DFT results

SiSn in C2, Sb(Sn) (site 3 of 5), 1 in 15
functional: SevenNet-l3i5 (machine-learned potential)
substitution energy: 0.3 eV